First-principles data

Q: What does AMSET (on r2SCAN's bands) give for orthorhombic NaSrAsS4 [Ama2, no. 40]?
A: The electron drift mobility in the PV cell is 15.6 cm² V⁻¹ s⁻¹ and the μh in the photovoltaic cell is 5.4 cm² V⁻¹ s⁻¹.

Task: estimate the AMSET (on r2SCAN's bands) result for tetragonal Ba3In2O6 [I4/mmm, no. 139] (light: lamp, lifetime: 1, gap: HSE06, bands: semilocal, shift: 0.14) (remark: with an input set by hand).
Answer: electron drift mobility in the PV cell 37.0 cm² V⁻¹ s⁻¹ and μh in the photovoltaic cell 9.0 cm² V⁻¹ s⁻¹

Q: What does AMSET (on r2SCAN's bands) give for tetragonal Al2GeTe [I-42d, no. 122]?
A: The electron drift mobility in the PV cell is 242.8 cm² V⁻¹ s⁻¹ and the μh in the photovoltaic cell is 202.6 cm² V⁻¹ s⁻¹.

Task: estimate the AMSET (on r2SCAN's bands) result for In2TeS2 [Cc] (light: lamp, lifetime: 1, gap: HSE06, bands: semilocal).
Answer: electron drift mobility in the PV cell 121.3 cm² V⁻¹ s⁻¹ and μh in the photovoltaic cell 8.3 cm² V⁻¹ s⁻¹

Q: What does AMSET (on r2SCAN's bands) give for triclinic TeSe [P1, no. 1]?
A: The electron drift mobility in the PV cell is 588.3 cm² V⁻¹ s⁻¹ and the μh in the photovoltaic cell is 195.2 cm² V⁻¹ s⁻¹.

Q: What does AMSET (on r2SCAN's bands) give for triclinic TiSn4O10 [P-1, no. 2]?
A: The electron drift mobility in the PV cell is 9.7 cm² V⁻¹ s⁻¹ and the μh in the photovoltaic cell is 15.7 cm² V⁻¹ s⁻¹.

Task: estimate the AMSET (on r2SCAN's bands) result for MgB4 [Pnma].
Answer: electron drift mobility in the PV cell 80.7 cm² V⁻¹ s⁻¹ and μh in the photovoltaic cell 209.4 cm² V⁻¹ s⁻¹

Q: What does AMSET (on r2SCAN's bands) give for Ag2I3Cl [P-1]?
A: The electron drift mobility in the PV cell is 13.5 cm² V⁻¹ s⁻¹ and the μh in the photovoltaic cell is 2.4 cm² V⁻¹ s⁻¹.

Task: estimate the AMSET (on r2SCAN's bands) result for SbSe2 [C2/m].
Answer: electron drift mobility in the PV cell 63.8 cm² V⁻¹ s⁻¹ and μh in the photovoltaic cell 86.0 cm² V⁻¹ s⁻¹

Task: estimate the AMSET (on r2SCAN's bands) result for YZnAsO [P4/nmm].
Answer: electron drift mobility in the PV cell 35.9 cm² V⁻¹ s⁻¹ and μh in the photovoltaic cell 39.9 cm² V⁻¹ s⁻¹

Q: What does a device simulation on DFT inputs give for monoclinic Rb2GeS3 [C2/m, no. 12] (light: sun, lifetime: 1, gap: HSE06, bands: semilocal, electron mobility: 11, hole mobility: 7.3, shift: -0.09) (remark: with an input set by hand)?
A: The electron drift mobility in the PV cell is 11.0 cm² V⁻¹ s⁻¹ and the μh in the photovoltaic cell is 7.3 cm² V⁻¹ s⁻¹.

Q: What does AMSET (on r2SCAN's bands) give for inverse perovskite Sr3GeO [Pnma, no. 62]?
A: The electron drift mobility in the PV cell is 129.0 cm² V⁻¹ s⁻¹ and the μh in the photovoltaic cell is 83.2 cm² V⁻¹ s⁻¹.

Q: What does AMSET (on r2SCAN's bands) give for CdZnTe2 [I-42d]?
A: The electron drift mobility in the PV cell is 673.6 cm² V⁻¹ s⁻¹ and the μh in the photovoltaic cell is 57.7 cm² V⁻¹ s⁻¹.

Q: What does AMSET (on r2SCAN's bands) give for tetragonal Si2BP [I-42d, no. 122]?
A: The electron drift mobility in the PV cell is 1296.2 cm² V⁻¹ s⁻¹ and the μh in the photovoltaic cell is 1344.2 cm² V⁻¹ s⁻¹.

Q: What does AMSET (on r2SCAN's bands) give for monoclinic Mg2Cd2Te3Se [C2, no. 5]?
A: The electron drift mobility in the PV cell is 228.2 cm² V⁻¹ s⁻¹ and the μh in the photovoltaic cell is 29.2 cm² V⁻¹ s⁻¹.

Q: What does AMSET (on r2SCAN's bands) give for InAsTe [Pnma]?
A: The electron drift mobility in the PV cell is 590.3 cm² V⁻¹ s⁻¹ and the μh in the photovoltaic cell is 209.9 cm² V⁻¹ s⁻¹.

Task: estimate the AMSET (on r2SCAN's bands) result for chalcopyrite BeGeAs2.
Answer: electron drift mobility in the PV cell 681.9 cm² V⁻¹ s⁻¹ and μh in the photovoltaic cell 583.2 cm² V⁻¹ s⁻¹

Q: What does AMSET (on r2SCAN's bands) give for tetragonal GeSi3 [P-4m2, no. 115]?
A: The electron drift mobility in the PV cell is 9146.5 cm² V⁻¹ s⁻¹ and the μh in the photovoltaic cell is 2876.4 cm² V⁻¹ s⁻¹.

Task: estimate the AMSET (on r2SCAN's bands) result for trigonal Zn5SeS4 [P3m1, no. 156].
Answer: electron drift mobility in the PV cell 307.6 cm² V⁻¹ s⁻¹ and μh in the photovoltaic cell 48.8 cm² V⁻¹ s⁻¹

Task: estimate the AMSET (on r2SCAN's bands) result for LaSiTe3 [R-3] (light: lamp, lifetime: 1, gap: HSE06, bands: semilocal).
Answer: electron drift mobility in the PV cell 25.3 cm² V⁻¹ s⁻¹ and μh in the photovoltaic cell 4.0 cm² V⁻¹ s⁻¹

Task: estimate the AMSET (on r2SCAN's bands) result for wurtzite-derived orthorhombic ZnSnN2 [Pna2_1, no. 33] (light: lamp, lifetime: 1, gap: HSE06, bands: semilocal, shift: -0.14) (remark: with an input set by hand).
Answer: electron drift mobility in the PV cell 3882.8 cm² V⁻¹ s⁻¹ and μh in the photovoltaic cell 52.6 cm² V⁻¹ s⁻¹

Task: estimate the AMSET (on r2SCAN's bands) result for orthorhombic Sb4Se3S3 [Pmc2_1, no. 26] (remark: without piezoelectric scattering).
Answer: electron drift mobility in the PV cell 35.6 cm² V⁻¹ s⁻¹ and μh in the photovoltaic cell 5.7 cm² V⁻¹ s⁻¹

Q: What does AMSET (on r2SCAN's bands) give for orthorhombic perovskite ErAlO3?
A: The electron drift mobility in the PV cell is 12.6 cm² V⁻¹ s⁻¹ and the μh in the photovoltaic cell is 9.0 cm² V⁻¹ s⁻¹.

Q: What does AMSET (on r2SCAN's bands) give for tetragonal CuCd2GaTe4 [I-4, no. 82] (light: lamp, lifetime: 1, gap: HSE06, bands: semilocal)?
A: The electron drift mobility in the PV cell is 1443.1 cm² V⁻¹ s⁻¹ and the μh in the photovoltaic cell is 81.9 cm² V⁻¹ s⁻¹.

Q: What does AMSET (on r2SCAN's bands) give for tetragonal Cd5TeSe4 [I-4, no. 82] (light: lamp, lifetime: 1, gap: HSE06, bands: semilocal)?
A: The electron drift mobility in the PV cell is 555.5 cm² V⁻¹ s⁻¹ and the μh in the photovoltaic cell is 25.8 cm² V⁻¹ s⁻¹.

Q: What does AMSET (on HSE06's bands) give for tetragonal Ag2ZnSnTe4 [I-4, no. 82] (light: sun, lifetime: 1, gap: HSE06, bands: hse06)?
A: The electron drift mobility in the PV cell is 1723.2 cm² V⁻¹ s⁻¹ and the μh in the photovoltaic cell is 173.8 cm² V⁻¹ s⁻¹.

Q: What does AMSET (on r2SCAN's bands) give for orthorhombic Tl2TeS3 [Pnma, no. 62]?
A: The electron drift mobility in the PV cell is 17.1 cm² V⁻¹ s⁻¹ and the μh in the photovoltaic cell is 16.6 cm² V⁻¹ s⁻¹.

Q: What does AMSET (on r2SCAN's bands) give for monoclinic CaZnSiO4·H2O [Cc, no. 9]?
A: The electron drift mobility in the PV cell is 38.9 cm² V⁻¹ s⁻¹ and the μh in the photovoltaic cell is 0.8 cm² V⁻¹ s⁻¹.

Q: What does AMSET (on r2SCAN's bands) give for triclinic MgMo3S4 [P-1, no. 2]?
A: The electron drift mobility in the PV cell is 32.8 cm² V⁻¹ s⁻¹ and the μh in the photovoltaic cell is 14.4 cm² V⁻¹ s⁻¹.

Task: estimate the AMSET (on r2SCAN's bands) result for Cd5Te4S [R3m].
Answer: electron drift mobility in the PV cell 390.1 cm² V⁻¹ s⁻¹ and μh in the photovoltaic cell 122.0 cm² V⁻¹ s⁻¹

Q: What does AMSET (on r2SCAN's bands) give for tetragonal Cd4BeTe5 [I-4, no. 82] (light: lamp, lifetime: 1, gap: G0W0, bands: semilocal)?
A: The electron drift mobility in the PV cell is 451.9 cm² V⁻¹ s⁻¹ and the μh in the photovoltaic cell is 50.7 cm² V⁻¹ s⁻¹.

Task: estimate the AMSET (on r2SCAN's bands) result for orthorhombic Bi2ZnO5 [Pbca, no. 61].
Answer: electron drift mobility in the PV cell 68.4 cm² V⁻¹ s⁻¹ and μh in the photovoltaic cell 1.5 cm² V⁻¹ s⁻¹